With PBEsol, we obtain for SnSiO4 in Cmmm (+1.5% (010) biaxial strain) a longest distance from Sn to its first shell of neighbours of 2.074 Å and a strain normal to the (010) plane of -0.329 %.